Calculated properties

At the r²SCAN level, V2InC in P63/mmc shows a density of 7.177 g/cm³, a mean distance to the nearest neighbour of 2.248 Å, a lattice constant a of 3.006 Å, a lattice constant c of 13.53 Å and a mean distance from the In site to its 12 nearest neighbours of 2.956 Å. According to MS0, Cs2SrZnBr6 in Fm-3m (remark: doubtful) has a hole mass (harmonic mean over directions) of 1.474 m_e. According to GGA-PBEsol, WNi3 in P63/mmc has a density of states within about 0.2 eV of the Fermi level of 0.949 states/eV per atom, a shear modulus (Hill average) of 106.2 GPa, a Young's modulus (Hill average) of 281.3 GPa, an energy relative to the I4/mmm structure of 45.88 meV/atom, a Poisson's ratio (Hill average) of 0.325 and a longitudinal speed of sound in a polycrystal of 5.622 km/s. According to r2SCAN+D3(BJ)-ATM, delafossite CuLaO2 has a calculated band gap of 2.73 eV. According to GGA-PBEsol, trigonal MgHgS2 (magnesium mercury sulfide) in P3m1 (uniaxial strain ∥ [1-100]: +2.25%) has an energy relative to the unstrained cell of 1.790 meV/atom and a uniaxial stress, positive in tension of 1.099 GPa. According to r²SCAN, tetragonal LaFe2Ge2 (lanthanum iron germanide) in I4/mmm (uniaxial strain ∥ [100]: +0.8%) has a lowest optical phonon at the zone centre (negative if imaginary) of 107.6 cm⁻¹. At the GW (G0W0 from r2SCAN) level, tetragonal InAl4P5 (indium aluminum phosphide) in I-4 shows a calculated band gap of 2.51 eV. At the PBEsol+U level, rhombohedral Zn2Mg3S3Se2 in R3m shows a volume of 22.2 Å³/atom.